[r²SCAN+U+rVV10 shifted to the HSE06 gap] Co3CrO8 in C2/m: real part of the refractive index at 589 nm with the electric field 17° off the a axis = 2.48, refractive index at 589 nm at 49° to the c axis = 3.22, refractive index nb at 589 nm = 3.34